HSE06 run on Nd2O2(CO3) in Cmcm (remark: 4f levels left out) finished: computed band gap = 5.5 eV
an optimally tuned hybrid with spin-orbit coupling run on Al3AsSe3 in Cm finished: computed band gap = 2.6 eV
r2SCAN run on Ca3AlAs3 in Pnma finished: lattice thermal conductivity in its best direction at 300 K by the Boltzmann equation in r2SCAN = 3.71 W/(m K)
AMSET (on HSE06's bands) run on LaGaTe2 in P21/m finished: mobility of electrons in the photodiode = 55.1 cm²/(V s), mobility of holes in the photodiode = 115.4 cm²/(V s)
r2SCAN run on MnAlSi in I4mm finished: density = 5.13 g/cm³, energy above competing phases = 30 meV/atom, cohesive energy = 4.12 eV/atom
r2SCAN run on Cd2AsI in I-42d finished: density = 5.20 g/cm³, energy above competing phases = 0 meV/atom, cohesive energy = 1.96 eV/atom
r²SCAN+rVV10 run on ordered CaHg0.5Zn0.5S2 in I-42m finished: shear modulus = 6 GPa, Young's modulus = 19 GPa
r²SCAN+U run on Ba2MgCoV2F14 in C2/c (remark: the magnetic order is undecided) finished: largest atomic moment = 2.64 μB, magnetisation = 0.00 T, lead of parallel spins over the best other order = -8 meV per magnetic atom
linear response in r²SCAN run on ScZr7 in Immm finished: electron-phonon coupling λ = 0.32
r²SCAN+rVV10 run on ScTaGe in P4/nmm finished: volume = 19 Å³/atom
HSE06 run on NaErTi2O6 in Pmn21 (remark: 4f levels left out) finished: computed least direct gap = 4.16 eV, computed band gap with spin-orbit coupling = 4.09 eV
r2SCAN run on CaRh5As2 in Immm finished: share of the positive part of the expansion at 300 K that modes with a negative Grüneisen parameter cancel, by r2SCAN = 0.00 %, mean linear thermal expansion at 300 K in the full quasi-harmonic approximation by r2SCAN = 12.1 10⁻⁶/K, thermal stress on silicon for each kelvin (from the expansion by r2SCAN) = 2.15 MPa/K
DD-r²SCANH with spin-orbit coupling run on Cu2MgSiTe4 in I-42m finished: excess of the least direct gap over the band gap by DD-r2SCANH = 0.08 eV
HSE06 run on Ba3Co2O9 in R-3c finished: computed band gap = 1.8 eV
r2SCAN run on Zr4TaC4 in I4/m finished: volume = 14 Å³/atom
HSE06 run on thallium metavanadate in Pbcm finished: volume = 18 Å³/atom
r²SCAN+rVV10 run on ZnTiNb2O8 in C2/c finished: shear modulus = 72 GPa, Young's modulus = 192 GPa
optB86b-vdW run on Y3Th2 in R-3m finished: density = 7.72 g/cm³, energy above competing phases = 37 meV/atom, states at Fermi level = 1.42 per eV per atom
r²SCAN+rVV10 run on ordered Ga0.75Al0.25P in I-42m finished: volume = 20 Å³/atom
r2SCAN run on C40 niobium digermanide finished: formation energy = -0.3 eV/atom [experiment: formation enthalpy = -20.8 kcal/mol (298 K)]
r²SCAN+rVV10 run on (13-41) GaC3NH12 surface in R3m finished: surface energy = 0.1 J/m2
DD-r²SCANH run on CaTi4O9 in P4/n finished: computed band gap = 5.3 eV
strained cells' stresses (r²SCAN+rVV10) run on potassium arsenide in P63/mmc finished: longitudinal modulus, as AMSET was given it = 26 GPa
r2SCAN run on PtAg2 in P-3m1 finished: density = 13.94 g/cm³, energy above competing phases = 0 meV/atom, cohesive energy = 3.86 eV/atom, states at Fermi level = 0.35 per eV per atom